Calculated properties

Compound	Space group	Case	Theory	Remark	Result
hydrolytic Si–O bond scission of SiF₃-OH by H₃O⁺ in aqueous acid	-	plus 3 explicit H2O, etchant conc. 1 M, proceeding associatively	PBE0-D3(BJ)/SMD//B3LYP-D4	this method missed its lab check; probably too high, as the hydronium must stay beside the bond	G_rel of the product complex (25 °C, reference: infinitely separated reactants) 27.7 kJ mol⁻¹
cubic molybdenum	Im-3m	interstitial-interstitial H–N complex, pair at 2.50 Å in a cell of 108 lattice sites, bridged by 2 host atoms, 4 Mo in the first shell of H, 6 in that of N	r2SCAN meta-GGA	not checked against measurements; the interaction reaches far, so further shells and periodic images may matter	binding energy (positive for attraction) 0.010 eV
wurtzite GaN alloyed with In at 16.7% of the cation sites	-	(0001) film, biaxial strain ε = +3%, one Ga₄₀In₈N₄₈ quasirandom cell, no domain walls	r2SCAN meta-GGA	the same calculation in r2SCAN+rVV10 missed its lab check	clamped-film piezoelectric coefficient d33,f along the film normal 4.07 pm/V
orthorhombic Ba₂Pd₅Ge₄	Cmce	crystal structure from r2SCAN, cell edges c, a, b in order of increasing length	r²SCAN + Boltzmann transport with a constant relaxation time	this method missed its lab check on Hall coefficients for a constant mean free path; so anisotropic that a polycrystal's value can lie far from the mean	normal Hall coefficient at 295 K (low field along a, negative for n-type conduction) -2.81 ×10⁻¹⁰ m³/C; weak-field ordinary Hall coefficient at 295 K with the magnetic field along the b axis 8.56 ×10⁻¹⁰ m³/C; low-field ordinary Hall coefficient R_H at 295 K for B ∥ c 9.51 ×10⁻¹⁰ m³/C; ordinary ⟨R_H⟩ (295 K, B → 0, orientation average) 5.09 ×10⁻¹⁰ m³/C
non-crystalline In–Ga–Zn oxide with [In]:[Ga]:[Zn] = 1:3:6	-	Zn atom (with a share of the trapped electrons; neighbours O at 1.99, 2.00 and 2.07 Å; nearest metal Zn at 2.50 Å; 1.88 Å from the defect) at an O vacancy (charge 0; the missing O was bonded to 1 Ga and 3 Zn; nearest metals Zn at 1.5 Å, Zn at 1.6 Å, Zn at 1.9 Å, Ga at 2.6 Å and Zn at 3.1 Å)	LAK on r²SCAN geometries	such values missed their lab check; a learned potential made the glass; includes a lasting rearrangement of the glass	C_Q (e²qQ/h) of ⁶⁷Zn -16.2 MHz; EFG asymmetry parameter η 0.77
a 6-atom Mo cluster on Co(0001)	-	unreacted with the surface	RPBE	the same calculation in r2SCAN+rVV10 missed its lab check; a larger cell may hold a lower, longer shape; rests on an intact structure that is metastable against reacting with the surface	energy of the heaped or upright form less the flat-lying form 0.48 eV
fluorinated silica glass (SiOF) at 7 at.% F (simulated as Si₃₆F₈O₆₈)	-	one Xe atom	PBE0-D3(BJ) on r²SCAN+rVV10 geometries	not checked against measurements; the glass is a bond-switching model	median lowest-site insertion energy E_ins (5 cells, free-gas reference, negative = bound) -0.29 eV
wz-Al₀.₇₅Sc₀.₂₅N with Hf and compensating vacancies on 12.5% and 4.17% of the cation lattice sites, respectively	-	zero pressure, one Al₂₈Sc₁₂Hf₆N₄₈ SQS	r²SCAN+rVV10	-	longitudinal acoustic velocity along c (open circuit) 7.53 km/s